1. FeCoAl (space group I4mm, tetragonal): DFT (PBEsol) lowest optical phonon at the zone centre (negative if imaginary) 258.0 cm⁻¹
2. V₄Mo₃Ni (space group P4/mmm, tetragonal): PET-OMat-S (machine-learned potential) (remark: without LO-TO splitting) top optical phonon 295 cm⁻¹
3. Hf2SnSSe5 (space group P3m1), +2% biaxial strain in the (0001) plane, other dimensions held: PET-OMAD-S+D3(BJ) (machine-learned potential) energy relative to the unstrained cell 7.928 meV/atom, mean in-plane stress, positive in tension 2.683 GPa
4. C₁₀H₂I₂O₂S₂ (space group P2₁/c, monoclinic): optB88-vdW hole mass (harmonic mean over directions) 1.481 m_e